- MnAgO₂ (space group C2/m, #12): r2SCAN+rVV10 (remark: not the ground state) maximum atom-resolved spin moment 3.727 Bohr magnetons